Simulation summary

Calculations on MnFeRhGe (F-43m) with WC yield an electronic density of states near the Fermi level (within about 0.2 eV) of 0.619 states/eV per atom, an avg. Fermi velocity vF of 1.806 10⁵ m/s, a spin polarization around the Fermi energy of 89.30 % and a maximum local spin moment of 2.900 Bohr magnetons.